Sc3Ni2AuSnSb2 [P3m1], (01-12) surface, no spin by r2SCAN (remark: may be polar) => surface energy per unit area 1.4 J/m^2
cesium zinc tin telluride Cs<sub>2</sub>ZnSnTe<sub>4</sub> [C2/c, No. 15] by r2SCAN+rVV10 => formation energy -0.8 eV/atom
copper vanadium oxide CuV<sub>2</sub>O<sub>6</sub> [P-1, No. 2] by r2SCAN+U, with HSE06's ε∞ => frequency of the highest optical mode at the Γ point (LO–TO splitting included) 1017 1/cm, birefringence in the static limit 1.29
copper aluminum oxide CuAlO<sub>2</sub> [P6<sub>3</sub>/mmc, No. 194], temperature: 300, grain: 20 by Boltzmann equation in PET-MAD, on a structure that the potential relaxed and DFT didn't => κ<sub>C</sub>/(κ<sub>P</sub> + κ<sub>C</sub>) at 300 K (phonon BTE, ML potential) 0.54 %, MLIP-BTE ratio of four-phonon to total scattering for heat-conducting modes at T = 300 K 5.9 %, cutoff MFP giving half of the total lattice thermal conductivity at 300 K by the BTE with a machine-learned force field 97.2 nm, aa component of the lattice thermal conductivity tensor at 300 K (phonon Boltzmann equation, ML interatomic potential) 54.64 W/mK, phononic thermal conductivity κ<sub>ph</sub> parallel to the crystallographic b axis at 300 K from the BTE with a machine learning potential (MLP) 54.64 W/mK, lattice thermal conductivity along the c axis at 300 K (BTE, MLIP) 74.66 W/mK [expt.: CuAlO2 (delafossite, R-3m): thermal conductivity = 3.5 W/(m K) (298 K)]
zinc manganese selenide ZnMnSe<sub>2</sub> [I-42d, No. 122] by HSE06 => largest local moment 4.40 μ_B, saturation magnetisation μ_0M_s 0.00 T, energetic preference for ferromagnetism over the lowest-lying alternative ordering -48 meV per magnetic atom
barium yttrium indium oxide Ba<sub>6</sub>Y<sub>17</sub>InO<sub>32</sub> [Pm, No. 6] by r2SCAN+rVV10 with independent particles and HSE06's gap, where absorption reaches 1 per μm (remark: by direct transitions alone, 0.83 eV above the indirect gap) => photon energy at α = 1 × 10⁴ cm⁻¹ 3.56 eV
VO(AsO<sub>4</sub>) [C2, No. 5] by r2SCAN+U => mass density 4.00 g/cc, energy above the convex hull of competing phases 13 meV atom⁻¹
(0001)-oriented Ti<sub>2</sub>CoRu<sub>2</sub>IrAl<sub>2</sub> surface [R3m, No. 160], treated as non-magnetic by r2SCAN (remark: may be polar) => surface energy per unit area 3.1 J/m^2
barium tantalum niobium oxide BaTa<sub>2</sub>Nb<sub>5</sub>O<sub>9</sub> [P4/mmm, No. 123] by PBEsol => net spin moment 0.0 μB per atom
strontium titanium oxide Sr<sub>2</sub>TiO<sub>3</sub> [Immm, No. 71] by r2SCAN => net spin moment 0.0 μB per atom
intermetallic PaOs<sub>2</sub> [C222<sub>1</sub>, No. 20] by r2SCAN => modulus of elasticity in shear 40 GPa, Young's modulus 113 GPa
Mn<sub>2</sub>B<sub>2</sub>H [I4<sub>1</sub>/amd, No. 141] by r2SCAN => bulk modulus B 203 GPa
intermetallic HoSc<sub>2</sub>Fe<sub>9</sub> [R-3m, No. 166] by r2SCAN (remark: 4f moments left out) => largest local moment 2.64 μ_B, saturation magnetisation μ_0M_s 1.26 T, magnitude of the spin polarisation P at the Fermi energy 41 %, energetic preference for ferromagnetism over the lowest-lying alternative ordering 96 meV per magnetic atom
intermetallic MgBi<sub>2</sub> [Pnnm, No. 58] by r2SCAN+rVV10 => mass density 8.29 g/cc, energy above the convex hull of competing phases 66 meV atom⁻¹, E<sub>coh</sub> per atom 2.40 eV/atom, N(E<sub>F</sub>) 0.37 per eV per atom
ZnAlBS<sub>4</sub> [I-4, No. 82] by r2SCAN => modulus of elasticity in shear 36 GPa, Young's modulus 93 GPa
chalcopyrite BeSiAs<sub>2</sub> [I-42d, No. 122] by r2SCAN => bulk modulus B 84 GPa